DFT results

formula	symmetry	system	method	result
MgCdRh8Zn4Sn2	I4/mmm, No. 139	on the lattice of MgCdRh8Zn4Ge2	HISS	calculated bandgap energy 0.00 eV
Cs3H2F	P-3m1, No. 164	-	PET-MAD-S 1.6 (machine-learned potential)	average volume per atom 30.1 Å³/atom
NbNi2Al8	Immm, No. 71	-	r2SCAN	longest center-to-vertex distance in the Ni coordination polyhedron 2.713 Å
LaHfBiO6	P312, No. 149	-	PBEsol	electron effective mass 0.56 m_e